With r2SCAN+rVV10, we obtain for Bi₃Ba₅ in P6₃/mcm a bulk modulus of 27 GPa. With r2SCAN, we obtain for ordered K₀.₅Na₀.₅BaBO₃ in C2/m a Na quadrupolar coupling magnitude of 4.71 MHz, a highest Na NQR frequency of 2.36 MHz, an EFG Vzz (Ba) of 7.81 ×10²¹ V/m², an EFG asymmetry (Ba) of 0.18, a Ba quadrupolar coupling magnitude of 44.6 MHz and a highest Ba NQR frequency of 22.4 MHz. Calculations on MnCu2Zn8 in P-1 with r2SCAN yield a Mn 3d projected DOS at the Fermi level (states/eV per Mn atom) of 0.71, a Cu 3d projected DOS at the Fermi level (states/eV per Cu atom) of 0.069 and a Zn 3d projected DOS at the Fermi level (states/eV per Zn atom) of 0.008. Calculations on C₁₂H₁₆Cl₂N₄Ni in P2₁/c with r2SCAN+rVV10 yield a mean atomic volume of 9.8 Å³/atom. With r2SCAN, we obtain for LiBa2CuH6 in Fm-3m a Cu–H nearest-neighbor distance of 1.87 Å, a Li–H nearest-neighbor distance of 2.09 Å and a Ba–H nearest-neighbor distance of 2.80 Å. Calculations on BiMg₂O₆As in Cmcm with r2SCAN shifted to the HSE06 gap + spin-orbit coupling yield a refractive index n (λ → ∞) of 1.88, a high-frequency dielectric constant ε∞ of 3.55, a refractive index at a wavelength of 589 nm of 1.92, a static electronic birefringence of 0.089, a 589 nm birefringence of 0.104 and a constringence of 30. With r2SCAN, we obtain for Pd9Si2Sb in P4/mmm a mean Bader effective charge QB of Pd of -0.20 e, a mean Bader effective charge QB of Si of 0.59 e and a mean Bader effective charge QB of Sb of 0.66 e. With r2SCAN+U shifted to the HSE06 gap, we obtain for VSnSrO₅ in C2/c a refractive index at 589 nm in a direction 34° from the a axis of 1.92, a principal refractive index at 589 nm (axis inclined 56° to c) of 1.96 and a refractive index along the b axis at 589 nm of 2.03.